First-principles data

Crystal & Space group & System & Theory & Result \\
\hline
NdPdP & P63/mmc & - & r²SCAN & plasma energy 2.8 eV; root mean square Fermi speed 0.46 ×10⁶ m/s; states of both spins at Fermi level 0.29 per eV per atom; electron phonon coupling lambda 0.26; transport electron phonon coupling 0.30; phonon energy below which half of the transport coupling lies 17 meV \\
Y2Pd4P3 & I-4m2 & - & r²SCAN & phonon-limited resistivity at 300 K 68.0 μΩ cm \\
Ga$_{4}$In$_{2}$O$_{9}$ & P$\bar{3}$c1 & - & r²SCAN & rms displacement along one axis at 0 K (In) 0.032 Å; rms displacement along one axis at 0 K (Ga) 0.036 Å; rms displacement along one axis at 0 K (O) 0.052 Å \\
In3O2F5 & Pnma & - & r²SCAN & rms displacement at 298 K (In, a) 0.063 Å; rms displacement at 298 K (In, b) 0.074 Å; rms displacement at 298 K (In, c) 0.066 Å; rms displacement at 298 K (O, a) 0.069 Å; rms displacement at 298 K (O, b) 0.078 Å; rms displacement at 298 K (O, c) 0.076 Å \\
SnGeS$_{3}$ & P2$_{1}$/c & - & r2SCAN+rVV10 & isochoric specific heat at 298 K 0.393 J/(g K) \\
NiTi3V2(PO4)6 & R3 & at 300 K & r2SCAN+U & lattice thermal conductivity within one 100 nm grain (a) 2.8 W/(m K); lattice thermal conductivity within one 100 nm grain (b) 2.8 W/(m K); lattice thermal conductivity within one 100 nm grain (c) 2.7 W/(m K) \\
InZn$_{2}$AgS$_{4}$ & I$\bar{4}$2m & - & r²SCAN & highest polar longitudinal frequency 356 cm-1 \\
Ni4Ta2O9 & P-3c1 & at 600 K & r2SCAN+U & frequency below which heat is carried (50%) 59 cm-1; frequency below which heat is carried (90%) 124 cm-1 \\